First-principles data

We ran MS0 on hexagonal ZrCu₃ (space group P6₃/mmc) (remark: doubtful: it includes the strain energy of another functional's geometry) and found that its formation enthalpy is -0.13 eV per atom.
When hexagonal NbIrCo (space group P6₃/mmc) is calculated with SevenNet-0 (machine-learned potential), the formation enthalpy is -0.29 eV per atom.
We ran PBEsol+D3 on SrGaAlSe4 (space group P4/nbm) (remark: doubtful: it includes the strain energy of another functional's geometry) and found that its formation enthalpy is -1.20 eV per atom.
When rhombohedral ordered Sn₀.₂₅Ge₀.₇₅ (space group R3̄) is calculated with GAM (remark: doubtful: it includes the strain energy of another functional's geometry), the formation enthalpy is 0.24 eV per atom.
We ran r2SCAN on cubic ZrNbMn₂ (space group Fm3̄m) and found that its formation enthalpy is 0.07 eV per atom.
We ran r2SCAN on tetragonal TiIr₂Ga (space group I4/mmm) and found that its formation enthalpy is -0.88 eV per atom.
We ran HSE06 on monoclinic ordered Rb₀.₂K₀.₈F (space group C2/m) and found that its formation enthalpy is -2.78 eV per atom.
We ran SevenNet-l3i5 (machine-learned potential) on monoclinic Ag₂Sn₂SiGe₃Te₈ (space group C2/m) and found that its formation enthalpy is -0.07 eV per atom.
We ran vdW-DF2 on monoclinic HfTeSe₄ (space group P2/m) (remark: doubtful: it includes the strain energy of another functional's geometry) and found that its formation enthalpy is -0.56 eV per atom.
We ran revTPSS on monoclinic ordered MoS₀.₅Te₁.₅ (space group Pm) (remark: doubtful: it includes the strain energy of another functional's geometry) and found that its formation enthalpy is -0.42 eV per atom.
When CaNi2Pd2Ga6 (space group Amm2) is calculated with r2SCAN+rVV10 (remark: doubtful: it includes the strain energy of another functional's geometry), the formation enthalpy is -0.52 eV per atom.
We ran PBEsol on orthorhombic Ge₃O₄ (space group Pbam) and found that its formation enthalpy is -1.38 eV per atom.
We ran PBEsol on CsHg2TlTe3Se (space group P1) and found that its formation enthalpy is -0.32 eV per atom.
We ran LDA on tetragonal BaAu₂Sn₂ (space group P4/nmm) (remark: doubtful: it includes the strain energy of another functional's geometry) and found that its formation enthalpy is -0.61 eV per atom.
When cubic NaPb₄B₃N₆ (space group Im3̄m) is calculated with PBEsol, the formation enthalpy is -0.09 eV per atom.
We ran HSE06 on tetragonal LaTiSb₂ (space group P4/nmm) (remark: doubtful: it includes the strain energy of another functional's geometry) and found that its formation enthalpy is -0.93 eV per atom.